Computed values

CrFe₃As₄ in No. 6, (1 0 1) surface plane by RPBE → E_ads(H) from RPBE -0.20 eV
KAsSe₂ in No. 9 by G0W0 with spin-orbit coupling → calculated band-gap energy 2.76 eV
Nb₄MoC₄ in No. 87 by DFT (r2SCAN) → magnetization M 0.00 Bohr magnetons per atom
lanthanum iodide (LaI₃) in No. 63 by r2SCAN+rVV10 → magnetization M 0.00 Bohr magnetons per atom
LiCuIn4 in I422 by DFT (r2SCAN) → volume per atom 20.4 Å^3/atom
CsAu₃Ga₂ in No. 62, (2 1 0) surface plane by DFT (r2SCAN) → E_surf 0.51 J/m2
RbPrTe4 in P4/nbm, carriers: electrons by HSE06 with spin-orbit coupling where it matters, over all directions (remark: without spin-orbit coupling) → average electron effective mass 0.48 mₑ
V₃Ga₂C in No. 213, interstitial B (Bᵢ) by DFT (r2SCAN) → binding energy E_b of one inserted B atom -2.03 eV, effective volume of one added boron atom 9.1 Å3, change in total magnetic moment of the cell on adding one B atom 0.00 Bohr magnetons
ZnSb2O6 in P42/mnm by DFT (r2SCAN) → G-modulus 96 GPa, Young modulus 249 GPa
Y12Cu5In in Immm, (101) surface by DFT (r2SCAN) → work function Φ 3.53 eV
Ag₂SnCl₆ in No. 148 by DD-RSH-CAM with spin-orbit coupling → calculated band-gap energy 4.88 eV
TiRhZn in No. 194 by DFT (r2SCAN) → magnetization M 0.00 Bohr magnetons per atom